Simulation summary

r2SCAN run on tetragonal Cd1 K1 O4 P1 (I-4, #82) finished: electron effective mass = 0.56 m_e
r2SCAN run on cubic Au1 La1 Na1 Sb1 (F-43m, #216) (remark: doubtful) finished: electron effective mass = 0.20 m_e
HISS+SOC run on trigonal As1 B6 P2 Sb3 (P3m1, #156) finished: electron effective mass = 0.35 m_e
r2SCAN run on monoclinic Be2 F3 H1 (C2, #5) finished: electron effective mass = 2.39 m_e
HISS run on AgGa3As2Te2 (P-4m2) finished: electron effective mass = 0.09 m_e
SCAN+rVV10 run on BaY2O4 (Cmcm) finished: electron effective mass = 0.60 m_e
r2SCAN run on monoclinic ordered Hg0.5Zn0.5Se (Cm, #8) finished: electron effective mass = 0.04 m_e
r²SCAN+D3(BJ)-ATM run on tetragonal Mg1 Na2 Se4 Sn1 (I-4, #82) finished: electron effective mass = 0.31 m_e
r²SCAN-L run on rhombohedral Ba2 Br6 Rb1 Tl1 (R3, #146) finished: electron effective mass = 1.23 m_e
PBEsol run on tetragonal Cd1 Na2 O4 Ti1 (I-4, #82) finished: electron effective mass = 0.65 m_e
r2SCAN run on tetragonal Ca3 S1 Te2 (I4/mmm, #139) (remark: doubtful) finished: electron effective mass = 0.37 m_e
optB88-vdW run on orthorhombic Mg4 Se5 Sn1 (Immm, #71) finished: electron effective mass = 0.30 m_e
r2SCAN run on ZnCd3S2Te2 (Fmm2) finished: electron effective mass = 0.12 m_e
r²SCAN+SOC run on Na4SrAs2 (R-3m) finished: electron effective mass = 0.12 m_e
HSE06 run on orthorhombic Ba1 Pb2 S3 (Immm, #71) (remark: doubtful) finished: electron effective mass = 0.27 m_e
PBEsol run on monoclinic ordered Na0.5Rb0.5BiO2 (C2, #5) finished: electron effective mass = 0.56 m_e